Simulation summary

the reaction Al(CH3CH(CH2)CH3)2* + ZrBr4* → Al(CH3CH(CH2)CH3)2Br* + ZrBr3* on Al-terminated D023-ZrAl3(110) by optB88-vdW//rev-vdW-DF2 (remark: the same calculation in rev-vdW-DF2 missed its lab check; further bonds break past the saddle) => activation barrier from the separately adsorbed reactants 0.74 eV
elementary step RhCl3(ads) + H(ads) → RhCl2(ads) + HCl(ads) on RhAl(110) (Al/Rh termination) precovered with 11.9 H atoms/nm², surface cell area 1.01 nm² by optB88-vdW//rev-vdW-DF2 (remark: the same calculation in rev-vdW-DF2 missed its lab check on clean surfaces' barriers; it may split as it lands; the layer rearranges into a higher form than its reference, and a lower one may exist) => activation barrier from the separately adsorbed reactants 1.74 eV
Langmuir–Hinshelwood step Si2H6* + F* → SiH3SiH2* + HF* on the (110) surface of Mo precovered with 7.1 F per nm², surface cell area 1.12 nm² by r²SCAN+rVV10//rev-vdW-DF2 (remark: the same calculation in rev-vdW-DF2 missed its lab check on clean surfaces' barriers; the layer rearranges into a higher form than its reference, and a lower one may exist; an adsorbate has partly split; an adsorbed state may be short-lived; it may split as it lands; the barrier may be far too high, as the path may not begin at the reactant's lowest pose) => activation barrier from the separately adsorbed reactants 3.04 eV
reaction Si2H6* + Br* → SiH3SiH2* + HBr* on Si-terminated tetragonal WSi2(112) precovered with 6.4 Br per nm², surface cell area 1.24 nm² by rev-vdW-DF2 (remark: this method missed its lab check on clean surfaces' barriers; the surface itself rearranges; the layer rearranges into a higher form than its reference, and a lower one may exist; the layer has a lower arrangement that the search missed) => activation barrier from the separately adsorbed reactants 2.06 eV